PBEsol predicts that Nd-doped monoclinic Hf0.5Zr0.5O2 (P21/c) with Nd on 12.5% of cation sites and charge-compensating vacancies on 3.12% of O sites (zero stress, one Hf14Zr14Nd4O62 special quasirandom structure (SQS)) has a mean static dielectric constant at fixed strain of 19.8, a lowest principal low-frequency permittivity at constant strain, electronic plus ionic of 16.9, an intermediate principal value of the clamped static dielectric tensor of 20.3 and a largest principal static dielectric constant at fixed strain of 22.1.
HSE06 on r2SCAN+rVV10 geometries predicts that Si:HfO2, tetragonal P42/nmc, 6.25% cation-site substitution, dopants ordered into adjacent cation planes in turn perpendicular to the polar-phase b axis (Hf30Si2O64 supercell, zero stress) (remark: not checked against measurements) has a calculated energy band gap (counting any defect levels) of 6.28 eV.
HSE06-D3(BJ)//r2SCAN+rVV10 with a ωB97M-V cluster correction predicts that the etch step (*Si)SiF3 + HF(g) + NH3(g) → *SiH + NH3(g) + SiF4(g) (HF breaking the last Si-Si back bond, with NH3 as the proton's relay; once the site has reacted with 2 HF) on H/Si(110) at a coverage of one H on every top-layer Si atom (periodic slab with a lateral area of 1.25 nm²) (remark: not checked against measurements; may include the relief of strain in an etched pit) has a ΔE (separated reactants → separated products) of -2.59 eV, an energy of the adsorbed products relative to the separated reactants of -3.01 eV and an E_des (both gaseous products together) of 0.41 eV.
LAK + Boltzmann transport with a constant mean free path gives hexagonal BCaNi4 (No. 191) (relaxed using the r2SCAN functional) (remark: not checked against measurements) a three-axis average of the transverse orbital MR at a field-mean free path product of 100 T nm of 1.9 %, a three-axis average of the transverse orbital MR at a field-mean free path product of 1000 T nm of 48 %, an orbital magnetoresistance with field parallel to current (average of three axes, B times mean free path = 100 T nm) of 0.48 % and an orbital magnetoresistance with field parallel to current (average of three axes, B times mean free path = 1000 T nm) of 8.4 %.